DFT results

According to HSE06, CaAuIn (Pnma) has a density of states within about 0.4 eV of the Fermi level of 0.352 states/eV per atom.